We ran HSE06 on BaScAgSe<sub>3</sub> in Cmcm (in the BaYAgSe<sub>3</sub> lattice) and found that its computed E<sub>g</sub> (direct) is 2.116 eV.
When Zr<sub>3</sub>TiPb<sub>2</sub>O<sub>4</sub> in Amm2 is calculated with r²SCAN+rVV10, the average DOS within approximately ±0.4 eV of the Fermi level is 0.380 states/eV per atom, the spin polarisation near the Fermi level is 28.98 %, the maximum atom-resolved spin moment is 1.058 μB and the energy relative to the composition-weighted average of Zr<sub>2</sub>PbO<sub>2</sub> and Ti<sub>2</sub>PbO<sub>2</sub> in their I4/mmm forms is -4.147 meV/atom.